Calculations on As2Zn3 (space group Pn-3m) (at p = 4 GPa) with GGA-PBEsol (remark: doubtful) yield a near-Fermi-level density of states (DOS, window half-width ≈ 0.2 eV) of 0.157 states/eV per atom.
Calculations on BFeNi (space group Cm) with MACE-MPA-0 (machine-learned potential) yield a min. optical phonon freq. at Γ (imag. as negative) of 107.6 cm^-1.